ordered Si0.25Ge0.75 (space group P-4m2, #115); PBEsol0; calculated E_gap: 1.47 eV
ordered W0.5Mo0.5 (space group Cmme, #67), (110) surface plane, 7.7 Å thick layer; GGA-PBEsol; mean nearest-neighbour (NN) spacing: 2.570 Å; slab thickness between the outermost nuclei: 6.072 Å; minimum atomic pair distance r_min: 2.518 Å